{"formula": "monoclinic Y2Co3Si5", "sg": "C2/c", "xc": "r2SCAN", "remark": "the magnetic order is undecided", "magnetic moment [μ_B/atom]": 0.00}